First-principles data

binary-encounter-Bethe (BEB) theory on Hartree-Fock orbitals with an ωB97M-V threshold run on gaseous PHF2, name: difluorophosphine (remark: not checked against measurements) finished: peak electron-impact TICS = 4.96 Å², incident electron energy at maximum ionization cross section = 97 eV
HSE06 on r²SCAN geometries run on melt-quenched amorphous InGaZnO4 (quench rate 3 K/ps), O atom (bonded to 3 In and 1 Ga; 3.81 Å from the defect) at an O vacancy holding one H (charge -1; as H on metal; the missing O was bonded to 3 In; nearest metals In at 1.6 Å, In at 2.1 Å, In at 2.2 Å, Ga at 2.9 Å and Ga at 3.5 Å) (remark: such values missed their lab check; a learned potential made the glass; metals trap two of the electrons, and in HSE06 such forms are almost never as stable as charge +1) finished: ¹⁷O NMR quadrupolar coupling parameter C_Q = 2.41 MHz